First-principles data

The (100) surface of DyIr2Si2 [I4/mmm] (8.1 Å film) was studied in PBEsol, where its net spin moment equals 0.93 Bohr magnetons per atom.
Within MACE-MPA-0 (machine-learned potential), wurtz-stannite Ag2HgGeS4 [Pmn21] is found to have a bulk modulus of 50 GPa.
Within PET-OMat-S (machine-learned potential), ordered Hf0.25Zr0.75TiPd [I4mm] is found to have a transverse acoustic velocity v_T in polycrystalline form of 2.384 km s⁻¹ and a Debye characteristic temperature from elastic data of 303.3 K.
Within HISS+SOC, the (100) facet of CdHg2STe2 [Imm2] (6.7-Å-thick slab) is found to have a computed energy gap of 1.45 eV.
LaPd2Ga intermetallic [R-3m] was studied in SevenNet-l3i5 (machine-learned potential) (remark: without LO-TO splitting), where its ω_max(Γ) equals 171 cm⁻¹.
Co_Ni (next to 4 Fe and 8 Ni) in Fe3Pt2Ni7 intermetallic [P4/mmm] (1/28 substitution) was studied in r2SCAN, where its substitution energy E_sub equals 0.10 eV.
Within rMS-RPBEl, Al_In[0] (site 1 of 2) in Sc4In2AlN7 (scandium indium aluminum nitride) [Imm2] (28-atom supercell, referenced to the pure elements) (remark: doubtful: it includes the strain energy of another functional's geometry) is found to have an E_f of -3.10 eV.
K_Cs[0] (site 3 of 3) in ordered Cs1.5K0.5AgSb [Pm] (32-atom supercell, referenced to the pure elements) was studied in r²SCAN+D3(BJ)-ATM, where its E_f equals 0.18 eV.